First-principles data

[HSE06] cassiterite (SnO2), Pd incorporated on the Sn sublattice, spin magnetic moments of 0 and 1 μB in charge states 0 and -1, respectively (remark: from an extrapolated curve; such barriers missed their lab check, and real ones can be far lower): nonradiative electron capture barrier in the Marcus approximation, charge state 0 before capture = 0.24 eV, E_b (Marcus), hole capture, q = -1 = 0.69 eV
[HSE06] 4H-SiC, Mg incorporated on the Si sublattice complexed with B incorporated on the Si sublattice, on two quasi-cubic Si lattice sites, total spin moment 2 μB in the -1 charge state and 1 μB in the -2 charge state (remark: the spin is unsure; such barriers missed their lab check, and real ones can be far lower): nonradiative electron capture barrier in the Marcus approximation, charge state -1 before capture = 2.26 eV, E_b (Marcus), hole capture, q = -2 = 0.38 eV
[r2SCAN] rhombohedral LaAlO3 [R-3c, no. 167], vanadium incorporated on the Al sublattice, spin magnetic moments of 0 and 1 μB in charge states +2 and +1, respectively (remark: such barriers missed their lab check, and real ones can be far lower): nonradiative electron capture barrier in the Marcus approximation, charge state +2 before capture = 1.43 eV, classical hole-capture energy barrier from the crossing of the configuration-coordinate curves, initial charge +1 = 0.11 eV, E_b (Marcus), hole capture, q = +1 = 0.10 eV
[HSE06] InGaZnO4 [P2/m, no. 10], F at an interstitial site complexed with F incorporated on the O sublattice, cation-ordered cell, O site with 2 Ga + 2 Zn neighbours and average bond length 1.99 Å, M = 1 μB at charge +1, M = 0 μB at charge 0 (remark: from an extrapolated curve; such barriers missed their lab check, and real ones can be far lower): nonradiative electron capture barrier in the Marcus approximation, charge state +1 before capture = 0.29 eV, classical hole-capture energy barrier from the crossing of the configuration-coordinate curves, initial charge 0 = 0.09 eV, E_b (Marcus), hole capture, q = 0 = 0.12 eV
[HSE06] sinoite (Si2N2O), N antisite on the O site, total spin moment of 2 μB in the +1 charge state and 1 μB in the 0 charge state, with a metastable structure in the 0 charge state (remark: the carrier changes its orbital on the way; from an extrapolated curve; such barriers missed their lab check, and real ones can be far lower): E_b (Marcus), hole capture, q = 0 = 0.09 eV
[DD-r2SCAN] diamond cubic Si, substitutional Pt atom complexed with a substitutional Al atom, spin magnetic moments of 1 and 0 μB in charge states 0 and -1, respectively (remark: the spin is unsure; such barriers missed their lab check, and real ones can be far lower): nonradiative electron capture barrier in the Marcus approximation, charge state 0 before capture = 0.19 eV, E_b (Marcus), hole capture, q = -1 = 0.40 eV
[DD-r2SCAN] α-Al2O3 [R-3c, no. 167], Be incorporated on the Al sublattice, spin magnetic moments of 2 and 1 μB in charge states +1 and 0, respectively (remark: such barriers missed their lab check, and real ones can be far lower): E_b (Marcus), hole capture, q = 0 = 0.02 eV
[r2SCAN] cubic In2O3, As incorporated on the O sublattice, total spin moment of 0 μB in the +3 charge state and 1 μB in the +2 charge state, with a metastable structure in the +3 charge state (remark: it has rearranged away from the named sites; a lower electronic state was found; one charge is never the lowest (negative U); one vibration describes it poorly; the host also self-traps holes; from an extrapolated curve; such barriers missed their lab check, and real ones can be far lower): E_b (Marcus), hole capture, q = +2 = 0.03 eV
[r2SCAN] MgO [Fm-3m, no. 225], vanadium incorporated on the Mg sublattice, spin magnetic moments of 2 and 3 μB in charge states +1 and 0, respectively (remark: the carrier changes its orbital on the way; such barriers missed their lab check, and real ones can be far lower): nonradiative electron capture barrier in the Marcus approximation, charge state +1 before capture = 0.41 eV, E_b (Marcus), hole capture, q = 0 = 0.62 eV
[HSE06] C [Fd-3m], B on C's site next to a vacancy of C, net spin 2 μB at charge -1 and 1 μB at charge -2 (remark: the pair isn't bound at some charges; such barriers missed their lab check, and real ones can be far lower): nonradiative electron capture barrier in the Marcus approximation, charge state -1 before capture = 0.93 eV
[HISS] wurtzite GaN [P6_3mc, no. 186], Cd incorporated on the Ga sublattice complexed with Cd incorporated on the Ga sublattice, spin magnetic moments of 2 and 1 μB in charge states 0 and -1, respectively (remark: the carrier changes its orbital on the way; such barriers missed their lab check, and real ones can be far lower): E_b (Marcus), hole capture, q = -1 = 0.00 eV
[HSE06] tetragonal SrTiO3, Tc incorporated on the Ti sublattice, spin magnetic moments of 1 and 2 μB in charge states +2 and +1, respectively (remark: the carrier changes its orbital on the way; depends on the cell's size; may include a distortion of the host itself; such barriers missed their lab check, and real ones can be far lower): nonradiative electron capture barrier in the Marcus approximation, charge state +2 before capture = 0.26 eV, E_b (Marcus), hole capture, q = +1 = 0.08 eV
[r2SCAN] cubic Y2O3 [Ia-3, no. 206], Ni incorporated on the Y sublattice, 6-coordinate Y site, mean Y–O bond length 2.28 Å, spin-only moments 1 μB (charge 0) and 2 μB (charge -1) (remark: the carrier changes its orbital on the way; the host also self-traps holes; such barriers missed their lab check, and real ones can be far lower): E_b (Marcus), hole capture, q = -1 = 0.00 eV
[DD-r2SCAN] rutile TiO2, Au incorporated on the Ti sublattice, spin magnetic moments of 0 and 1 μB in charge states -1 and -2, respectively (remark: depends on the cell's size; a lower state was found; such barriers missed their lab check, and real ones can be far lower): nonradiative electron capture barrier in the Marcus approximation, charge state -1 before capture = 0.01 eV
[DD-r2SCAN] zinc-blende AlAs [F-43m], vacancy of As, net spin 0 μB at charge +3 and 1 μB at charge +2 (remark: one charge is never the lowest (negative U); other motions may carry the capture; such barriers missed their lab check, and real ones can be far lower): nonradiative electron capture barrier in the Marcus approximation, charge state +3 before capture = 0.84 eV
[DD-r2SCAN] zincblende GaAs, H at an interstitial site complexed with O incorporated on the As sublattice, total spin moment of 1 μB in the +1 charge state and 0 μB in the 0 charge state, with a metastable structure in the 0 charge state (remark: one charge is never the lowest (negative U); it has rearranged away from the named sites; one vibration describes it poorly; other motions may carry the capture; from an extrapolated curve; such barriers missed their lab check, and real ones can be far lower): nonradiative electron capture barrier in the Marcus approximation, charge state +1 before capture = 0.00 eV
[DD-r2SCAN] monoclinic ZrO2 [P21/c], C on O's site, on the O site with 3 Zr neighbours at a mean 2.09 Å, net spin 2 μB at charge +2 and 1 μB at charge +1, in a metastable form at charge +1 (remark: one charge is never the lowest (negative U); the spin is unsure; such barriers missed their lab check, and real ones can be far lower): nonradiative electron capture barrier in the Marcus approximation, charge state +2 before capture = 0.52 eV
[HISS] ZrSiO4 [I4_1/amd, no. 141], Y incorporated on the Zr sublattice, spin magnetic moments of 2 and 1 μB in charge states +1 and 0, respectively (remark: from an extrapolated curve; such barriers missed their lab check, and real ones can be far lower): E_b (Marcus), hole capture, q = 0 = 0.12 eV
[HSE06] HfZrO4 [Pc], interstitial N, net spin 1 μB at charge +4 and 0 μB at charge +3, in a metastable form at charge +3 (remark: one charge is never the lowest (negative U); an unsure charge correction; from an extrapolated curve; such barriers missed their lab check, and real ones can be far lower): nonradiative electron capture barrier in the Marcus approximation, charge state +4 before capture = 1.44 eV
[DD-r2SCAN] alpha-quartz SiO2 [P3_221, no. 154], H at an interstitial site complexed with C incorporated on the Si sublattice, total spin moment of 0 μB in the +1 charge state and 1 μB in the 0 charge state, with a metastable structure in the 0 charge state (remark: one charge is never the lowest (negative U); one vibration describes it poorly; such barriers missed their lab check, and real ones can be far lower): E_b (Marcus), hole capture, q = 0 = 1.64 eV
[HISS] zincblende CdTe [F-43m, no. 216], H at an interstitial site, spin magnetic moments of 1 and 0 μB in charge states 0 and -1, respectively (remark: one charge is never the lowest (negative U); one vibration describes it poorly; from an extrapolated curve; such barriers missed their lab check, and real ones can be far lower): nonradiative electron capture barrier in the Marcus approximation, charge state 0 before capture = 0.04 eV, classical hole-capture energy barrier from the crossing of the configuration-coordinate curves, initial charge -1 = 0.05 eV, E_b (Marcus), hole capture, q = -1 = 0.01 eV
[r2SCAN] monoclinic Ga2O3, O vacancy complexed with Ca incorporated on the Ga sublattice, Ga site with 6 O neighbours at a mean 2.00 Å and O site with 3 Ga neighbours at a mean 1.87 Å, magnetic moment 1 μ_B at q = 0 and 0 μ_B at q = -1, metastable configuration at q = 0 (remark: one charge is never the lowest (negative U); the host also self-traps holes; such barriers missed their lab check, and real ones can be far lower): E_b (Marcus), hole capture, q = -1 = 0.00 eV
[DD-r2SCAN] beta-Si3N4, Ge incorporated on the Si sublattice complexed with Ge incorporated on the Si sublattice, total spin moment of 1 μB in the -1 charge state and 0 μB in the -2 charge state, with a metastable structure in the -1 charge state (remark: it has rearranged away from the named sites; one charge is never the lowest (negative U); such barriers missed their lab check, and real ones can be far lower): nonradiative electron capture barrier in the Marcus approximation, charge state -1 before capture = 0.49 eV, E_b (Marcus), hole capture, q = -2 = 1.06 eV
[HISS] monoclinic HfO2 [P21/c], interstitial H next to interstitial O, net spin 1 μB at charge 0 and 0 μB at charge -1 (remark: one charge is never the lowest (negative U); the host also self-traps holes; such barriers missed their lab check, and real ones can be far lower): E_b (Marcus), hole capture, q = -1 = 0.02 eV